First-principles data

orthorhombic HfO$_{2}$(100)/amorphous SiO$_{2}$ stack, Hf atom (bonded to 6 O at 2.04 to 2.28 Å; 0.9 Å into the orthorhombic HfO2 from the interface) in a stack by r2SCAN ΔSCF on HSE06 geometries (remark: atoms' shifts narrowly missed their lab check; one small model of the interface; the frozen core made Hf's shifts 21% too large in test molecules) => Hf 4f CLS (ref. mean BE inside o-HfO$_{2}$) 0.49 eV
monoclinic HfO2 [P21/c], C on O's site next to C on O's site, charge -2, on the O site with 4 Hf at 2.14 to 2.25 Å and the O site with 3 Hf at 2.04 to 2.14 Å, atom: Hf with 5 O at 2.03 to 2.48 Å and 2 C at 2.11 to 2.17 Å, 2.1 Å from the defect by PBEsol ΔSCF on r2SCAN geometries (remark: such values missed their lab check, which had only other elements; the frozen core may make Hf's shifts 10 to 20% too large) => Hf 4f core-electron binding energy shift (ΔCEBE) relative to the pristine lattice -1.90 eV
m-HfO$_{2}$(010) with TiN(001) top and bottom electrodes and 3.7 additional O atoms per nm², Hf atom (bonded to 8 O at 2.14 to 2.28 Å; 3.1 Å into the monoclinic HfO2(010) from the electrode's outer plane) in a stack by r2SCAN ΔSCF (remark: atoms' shifts narrowly missed their lab check; one small model of the interface; a final state screened by an electron from the metal, up to 1 eV under the poorly screened one; the shift's zero is unsure by a few tenths of an eV; the frozen core made Hf's shifts 21% too large in test molecules) => Hf 4f XPS chemical shift referenced to the average binding energy of sites 3 to 5.5 Å from the metal in monoclinic HfO$_{2}$(010) 0.26 eV